DFT results

[rVV10] TaTe2 (R3m), sheet, 1 layer: heat of formation = -0.12 eV/atom
[SCAN+rVV10] Cu2MgSiSSe3 (Cm, monoclinic) (remark: doubtful: it includes the strain energy of another functional's geometry): heat of formation = -0.66 eV/atom
[DFT (LDA)] BiLaO4 (C2/c, monoclinic) (remark: doubtful: it includes the strain energy of another functional's geometry): heat of formation = -2.10 eV/atom
[DFT-HSE06] IrO2 (P42/mnm) (remark: doubtful: it includes the strain energy of another functional's geometry): heat of formation = -0.76 eV/atom; vs measured: formation enthalpy = -57.7 kcal/mol (TiO2 type, 298 K)
[DFT-HSE06] Pt12Nb3Ta (Fmm2, orthorhombic) (remark: doubtful: it includes the strain energy of another functional's geometry): heat of formation = -0.83 eV/atom
[MACE-MPA-0 (machine-learned potential)] Ba3ZrRu2O9 (P63/mmc): heat of formation = -2.42 eV/atom
[DFT-HSE06] MoTaO4 (I4_1md, tetragonal) (remark: doubtful: it includes the strain energy of another functional's geometry): heat of formation = -2.33 eV/atom
[r2SCAN+rVV10] BiIn2IrO8 (Cmmm, orthorhombic) (remark: not the ground state; doubtful: it includes the strain energy of another functional's geometry): heat of formation = -1.33 eV/atom
[vdW-DF3-opt1] Zn7AuPt2 (P3m1, trigonal) (remark: doubtful: it includes the strain energy of another functional's geometry): heat of formation = -0.25 eV/atom
[AM05] ReAgKBr3Cl3 (P1, triclinic) (remark: doubtful: it includes the strain energy of another functional's geometry): heat of formation = -0.71 eV/atom
[PET-OMAD-S (machine-learned potential)] GaAl3Ag4Mg4Ba4 (R3m, rhombohedral): heat of formation = -0.17 eV/atom
[PET-OMAD-S (machine-learned potential)] Ga2PdPtCa (P4/nmm, tetragonal): heat of formation = -0.82 eV/atom
[TM] CaCu2GaGe (Imm2) (remark: doubtful: it includes the strain energy of another functional's geometry): heat of formation = -0.31 eV/atom
[DFT-HSE06] Bi2SSe2 (Pnma): heat of formation = -0.37 eV/atom
[DFT-PBEsol] NbTaAs2Se2 (C2/c, monoclinic): heat of formation = -0.62 eV/atom
[DFT-HSE06] RuCo5Cu2 (P-6m2) (remark: doubtful: it includes the strain energy of another functional's geometry): heat of formation = 0.15 eV/atom
[DFT-r2SCAN] InTlB2O6 (R-3, rhombohedral): heat of formation = -2.02 eV/atom
[r2SCAN+SOC] Hf2AgS4 (Fd-3m): heat of formation = -1.47 eV/atom
[DFT-HSE06] Hf3ZrNi4Ga2Bi2 (C2): heat of formation = -0.62 eV/atom
[DFT-r2SCAN] Zn2Sn4Pb2SeS7 (P1, triclinic) (remark: doubtful: it includes the strain energy of another functional's geometry): heat of formation = -0.59 eV/atom
[MACE-MPA-0 (machine-learned potential)] Ni2RuW (I4/mmm, tetragonal): heat of formation = -0.02 eV/atom
[LAK] CuScBaSe3 (P2_1/m, monoclinic) (remark: doubtful: it includes the strain energy of another functional's geometry): heat of formation = -1.64 eV/atom
[DFT-PBEsol] Sr2CaYMg8Pt4 (Cm): heat of formation = -0.60 eV/atom
[DFT-r2SCAN] chalcopyrite ZnGeP2 (I-42d): heat of formation = -0.29 eV/atom; vs measured: formation enthalpy = -96.7 kJ/mol